Calculated properties

hydroxylated α-cristobalite SiO₂(101) with 4.9 single silanols per nm², reaction O-AlMe(OiPr)* + H2O + H2O → O-Al(OH)(OiPr)* + CH4 + H2O (co-reactant's ligand exchange; following O-H* + AlMe2(OiPr) → O-AlMe(OiPr)* + CH4; the grafted Al is bonded to one O and one OH of the surface), A = 1.63 nm² per surface cell by RPBE//r²SCAN+rVV10 (remark: r2SCAN+rVV10 missed its lab check on barriers) => forward reaction barrier from the adsorbed state 1.17 eV, ETS − E(separated reactants) 0.19 eV, reverse barrier height with respect to the products in their adsorbed state 1.75 eV
phosphosilicate glass with one P to eight Si (modelled as Si32P4O74), reaction P-O + NH3 → P-NH2 + H-O of one molecule with one P-O bond, at one 1.56 Å bond picked as typical, with the attacked P bonded to 4 O, and the leaving O to 1 P and 1 Si at an angle of 143° to the bond by rev-vdW-DF2 on r²SCAN+rVV10 geometries (remark: barely checked against measurements; the glass is a bond-switching model; other bonds change too; probably about 0.2 eV too low, to judge by coupled cluster on molecules; the highest of 2 saddles; the H passes by way of another atom; includes the molecule's move from another atom, where it may react more easily; a higher saddle may lie on the way) => activation energy relative to the molecule's lowest-energy state next to the bond 1.98 eV
Ge(100)-(2×1), with one Cl on each dimer atom, etch step (*Ge)2(*GeCl)GeCl + H2O(g) + H2O(g) → (*Ge)2(*GeCl)Ge(OH) + HCl(g) + H2O(g) (H2O replacing Cl, with a second H2O as the proton's relay), 1.28 nm² cell by HSE06-D3(BJ)//r²SCAN+rVV10 with a ωB97M-V cluster correction (remark: r2SCAN+rVV10 missed its lab check on barriers; a higher saddle may lie on the way; a lower path may exist; the saddle may be that of another motion) => ΔE‡ relative to the adsorbed reactants 1.06 eV, energy of the transition state with respect to the infinitely separated reactants 0.08 eV, activation barrier in the backward direction from an intermediate 0.12 eV, largest forward energy span between any two states of the reaction profile, including desorption 1.55 eV
Cl-passivated Si(001)-(2×1) with +1.5% biaxial in-plane strain, reaction SiCl2(g) + Cl* → SiCl3* (insertion in a surface bond) at a surface Si atom, A = 2.44 nm² per surface cell by r²SCAN+rVV10 (remark: not checked against measurements) => forward reaction barrier from the adsorbed state 0.28 eV, ETS − E(separated reactants) 0.01 eV, backward reaction barrier 1.77 eV, maximum uphill energy along the reaction pathway, from any state to any later one 0.28 eV
clean m-HfO₂(1̄11), ligand transfer O* + TiF4 → O-TiF3* + F*, which hands F to a top Hf atom (originally bonded to 6 O), surface area of 1.31 nm² per cell by rev-vdW-DF2//r²SCAN+rVV10 (remark: not checked against measurements; a higher saddle may lie on the way; the barrier may be largely the molecule's release from another site) => intrinsic barrier from the adsorbed state 0.24 eV, ETS − E_separated reactants -2.16 eV, backward reaction barrier 0.08 eV, effective activation energy Ea,eff (largest uphill climb from any state to a later one) 0.24 eV
otherwise H-passivated Si(001)-2×1 surface, reaction Si2H6(g) → SiH3* + SiH3* (dissociative adsorption; SiH3 goes to the P atom and SiH3 to the Si atom) at the two atoms of one dimer (bare Si and bare P), A = 2.36 nm² per surface cell by rev-vdW-DF2//r²SCAN+rVV10 (remark: r2SCAN+rVV10 missed its lab check on barriers) => forward reaction barrier from the adsorbed state 0.51 eV, ETS − E(separated reactants) 0.09 eV, backward reaction barrier 0.99 eV, maximum uphill energy along the reaction pathway, from any state to any later one 0.51 eV
clean Si(001)-(2×1) with a top layer of Ge, reaction SiH3CH3(g) → SiH2CH3* + H* (dissociative adsorption) at the two atoms of one dimer (bare Ge and bare Ge), A = 2.36 nm² per surface cell by RPBE//r²SCAN+rVV10 (remark: r2SCAN+rVV10 missed its lab check on barriers) => forward reaction barrier from the adsorbed state 0.61 eV, ETS − E(separated reactants) 0.76 eV, backward reaction barrier 1.62 eV, maximum uphill energy along the reaction pathway, from any state to any later one 0.76 eV
amorphous SiN:H containing 20 at.% hydrogen (modeled as Si₄₄N₆₂H₂₆), reaction Si-H + H2 → Si-H + H2 of one molecule with one Si-H bond, reaction at the bond whose TS lies lowest of those examined by rev-vdW-DF2 on r²SCAN+rVV10 geometries (remark: barely checked against measurements; the glass is a bond-switching model; probably about 0.2 eV too low, to judge by coupled cluster on molecules) => activation energy relative to the molecule's lowest-energy state next to the bond 1.97 eV
bare TiN(100), reaction EtOH → OEt* + H* (by O-H scission, with the H going to the surface's N; EtOH = ethanol), 1.16 nm² cell by RPBE//r²SCAN+rVV10 (remark: r2SCAN+rVV10 missed its lab check on barriers) => transition-state energy relative to the adsorbed state 0.46 eV, energy of the transition state with respect to the separated reactants 0.40 eV
(0001)-oriented 4H-SiC in which every outermost silicon atom carries one hydrogen atom, etch step (*C)3SiH + H2O(g) → (*C)2SiH(OH) + *CH (H2O breaking the Si-C back bond), simulation cell of 0.98 nm² by rev-vdW-DF2//r²SCAN+rVV10 (remark: r2SCAN+rVV10 missed its lab check on barriers; on the hexagonally stacked one of this polytype's two terraces) => ΔE‡ relative to the adsorbed reactants 2.35 eV, energy of the transition state with respect to the infinitely separated reactants 2.26 eV, ΔE‡_rev 1.25 eV, largest energy rise from any state to a later one on the reaction profile (overall barrier) 2.35 eV
NH₂/NH₃-terminated AlN(0001) (75%/25% of top-layer Al sites) after N-H* + MoOCl₄ → N-MoOCl₃* + HCl, reaction MoOCl3* + H2 → MoHOCl2* + HCl, A = 1.00 nm² per cell by r²SCAN+rVV10 (remark: not checked against measurements; the polar slab has an unscreened field; the precursor's own reaction is doubtful; the reference surface relaxed to a lower form) => transition-state energy relative to the adsorbed state 0.93 eV, energy of the transition state with respect to the separated reactants 0.86 eV, reaction energy from the separated reactants to the adsorbed products 0.84 eV, net reaction energy with reactants and products at infinite separation 1.39 eV, E_des of the gaseous product 0.56 eV
Mo (110), bare, reaction OctPO3H2 → C8H18O3P* + H* (by C-H scission; OctPO3H2 = octylphosphonic acid), A = 1.54 nm² per cell by optB88-vdW//r²SCAN+rVV10 (remark: r2SCAN+rVV10 missed its lab check on barriers; crowded by its periodic images) => transition-state energy relative to the adsorbed state 0.84 eV
bare Ru(0001) facet, reaction N2H4 → NHNH2* + H* (dissociative adsorption), A = 1.01 nm² per surface cell by rev-vdW-DF2//r²SCAN+rVV10 (remark: r2SCAN+rVV10 missed its lab check on barriers) => forward reaction barrier from the adsorbed state 0.87 eV, ETS − E(separated reactants) -0.85 eV, backward reaction barrier 1.60 eV
clean monoclinic ZrO₂(1̄11) surface, etch step CF3I(g) → CF3 (on 1 O and 1 Zr) + I (on 2 Zr) (CF3I breaking its C-I bond), simulation cell of 1.33 nm² by r²SCAN+rVV10 (remark: not checked against measurements) => ΔE‡ relative to the adsorbed reactants 1.84 eV, energy of the transition state with respect to the infinitely separated reactants 1.14 eV, ΔE‡_rev 4.11 eV, largest energy rise from any state to a later one on the reaction profile (overall barrier) 1.84 eV
β-Si₃N₄(0001) with mixed NH₂ (6.0 per nm²) and NH (6.0 per nm²) termination, reaction N-H* + Si(OEt)4 → N-Si(OEt)3* + EtOH (first ligand exchange), A = 1.50 nm² per surface cell by HSE06-D3(BJ)//r²SCAN+rVV10 (remark: r2SCAN+rVV10 missed its lab check on barriers; a higher saddle may lie on the way) => forward reaction barrier from the adsorbed state 1.25 eV, ETS − E(separated reactants) 0.36 eV, reverse barrier height with respect to the products in their adsorbed state 0.85 eV, maximum uphill energy along the full pathway through desorption, from any state to any later one 1.25 eV
clean (110)-oriented AlAs surface, reaction Si (adatom) + Al (top layer) → Si (top layer) + Al (adatom) (an adatom's exchange into the top layer), A = 1.36 nm² per surface cell by r²SCAN+rVV10 (remark: not checked against measurements; a structure isn't fully relaxed) => E_act 1.39 eV, backward reaction barrier 1.38 eV
hydroxylated α-Al₂O₃(0001) surface (15.3 bridging OH nm⁻²), reaction O-H* + AlCl3 → O-AlCl2* + HCl (first ligand exchange), A = 1.37 nm² per surface cell by HSE06-D3(BJ)//r²SCAN+rVV10 (remark: r2SCAN+rVV10 missed its lab check on barriers) => forward reaction barrier from the adsorbed state 1.16 eV, ETS − E(separated reactants) -2.03 eV, reverse barrier height with respect to the products in their adsorbed state 0.35 eV, maximum uphill energy along the full pathway through desorption, from any state to any later one 1.39 eV
glassy Hf₂Si₂O₅N₂, reaction Si-N + NH3 → Si-NH2 + H-N of one molecule with one Si-N bond, avg. over 3 typical bond sites by PBE0-D3(BJ) on r²SCAN+rVV10 geometries (remark: barely checked against measurements; a learned potential made the glass; probably about 0.2 eV too low, to judge by coupled cluster on molecules; the search is unsure in glasses with a metal; at some sites the attacked bond doesn't fully break; at some sites a higher saddle may lie on the way; at some sites it includes the molecule's move from another atom, where it may react more easily) => activation energy relative to the molecule's lowest-energy state next to the bond 3.13 eV
W (110), bare, reaction HfCp(OMe)3 → HfC8H12O3* + H* + H* (in which further bonds part too; HfCp(OMe)3 = (cyclopentadienyl)trimethoxohafnium), A = 1.13 nm² per cell by RPBE//r²SCAN+rVV10 (remark: r2SCAN+rVV10 missed its lab check on barriers) => transition-state energy relative to the adsorbed state 1.22 eV, energy of the transition state with respect to the separated reactants 0.42 eV
amorphous Ta₂O₅ (4.7 OH per nm²) with Ru(tmm)(CO)₃ chemisorbed as O-Ru(CO)₃(tmm·H)* via H transfer from O-H* to the tmm ligand, reaction Ru(CO)3(tmm·H)* + H2 → RuH(CO)3* + tmm·H2, A = 1.27 nm² per cell by HSE06-D3(BJ)//r²SCAN+rVV10 (remark: not checked against measurements; one patch of a glass that a learned potential made; the slab has a lower form) => transition-state energy relative to the adsorbed state 1.39 eV, energy of the transition state with respect to the separated reactants 1.07 eV, reaction energy from the separated reactants to the adsorbed products -1.02 eV, net reaction energy with reactants and products at infinite separation 0.22 eV, E_des of the gaseous product 1.24 eV
clean InAs(110), reaction Ga(CH3)3(g) → Ga(CH3)2* + CH3* (dissociative adsorption; Ga(CH3)2 goes to the As atom and CH3 to the In atom) at two bonded surface atoms (bare In and bare As), 1.57 nm² cell by ωB97M-V//r²SCAN+rVV10 (remark: r2SCAN+rVV10 missed its lab check on barriers) => forward reaction barrier from the adsorbed state 0.35 eV, ETS − E(separated reactants) -0.66 eV, backward reaction barrier 0.58 eV, maximum uphill energy along the reaction pathway, from any state to any later one 0.35 eV
MgF2(110), ligand transfer F* + SiHCl(CH3)2 → Cl* + SiHF(CH3)2, which hands Cl to a top Mg atom (originally bonded to 5 F), 1.58 nm² cell by HSE06-D3(BJ)//r²SCAN+rVV10 (remark: r2SCAN+rVV10 missed its lab check on barriers) => intrinsic barrier from the adsorbed state 0.89 eV, ETS − E_separated reactants -0.18 eV, energy barrier of the back reaction from the adsorbed products 0.47 eV
glassy Si₂N₂O, reaction Si-N + NH3 → Si-NH2 + H-N of one molecule with one Si-N bond, scission of a representative 1.75 Å bond, with 4 N around the attacked silicon and 3 Si around the leaving nitrogen, whose other bonds lie 90° and 151° from it by r²SCAN+rVV10 (remark: barely checked against measurements; a learned potential made the glass; other bonds change too; probably about 0.2 eV too low, to judge by coupled cluster on molecules; the highest of 2 saddles; includes the molecule's move from another atom, where it may react more easily; leaves out any barrier to the bond's final parting) => activation energy relative to the molecule's lowest-energy state next to the bond 2.47 eV
Ta (110), bare, reaction aniline → C6H6N* + H* (by C-H scission), A = 1.23 nm² per cell by optB88-vdW//r²SCAN+rVV10 (remark: r2SCAN+rVV10 missed its lab check on barriers) => transition-state energy relative to the adsorbed state 0.51 eV, energy of the transition state with respect to the separated reactants -2.34 eV